{"formula": "orthorhombic Li7Ge2 (010)", "sg": "Cmmm, no. 65", "case": "top layer Ge, then Li", "xc": "r2SCAN", "isotropic surface stress f (tensile positive) [N/m]": -0.1}
{"formula": "monoclinic Sr3Pd2Sb4 (010)", "sg": "C2/m, no. 12", "case": "top layer Sr3Pd2Sb4, then Sr3Pd2Sb4", "xc": "r²SCAN+rVV10", "isotropic surface stress f (tensile positive) [N/m]": -0.1}